First-principles data

tetragonal NbRh₂Fe in P4/mmm, no. 123 was studied in DFT (r2SCAN), where its V/N equals 15 A^3/atom.